cubic scandium trialuminide in Pm-3m, #221, bromine trapped by the scandium vacancy, Br next to 12 Al, including the vacancy's formation, Br taken from HBr with release of H2, removed Sc referred to the pure element by r2SCAN+rVV10 on rescaled r2SCAN geometries (remark: not checked against measurements) => E_sol (no ZPE) 4.70 eV, dissolution energy with r2SCAN zero-point correction 4.70 eV